According to r²SCAN+rVV10 with HSE06 band edges, F-43m BeTe(110) on P4mm PbTiO3(100) has a ΔEv (BeTe relative to PbTiO₃) of 1.41 eV and a ΔEc (BeTe relative to PbTiO₃) of 0.936 eV.